r2SCAN predicts that NbW2Ge3Si3 (I4mm) (-1% biaxial strain in the (100) plane) has a D(E) averaged from about 0.2 eV below to about 0.2 eV above EF of 0.231 states/eV per atom and an avg. in-plane stress (+ = tension) of -3.768 GPa. PBE gives SrCd2Si2 (P-3m1) a D(E) averaged from about 0.2 eV below to about 0.2 eV above EF of 0.659 states/eV per atom. LDA predicts that Ba2AsSbS6 (Fm-3m) (using the Ba2ScSbS6 cell parameters) has a D(E) averaged from about 0.2 eV below to about 0.2 eV above EF of 0.454 states/eV per atom. RPBE predicts that PbGa5P4 (R3m) has a D(E) averaged from about 0.2 eV below to about 0.2 eV above EF of 0.116 states/eV per atom.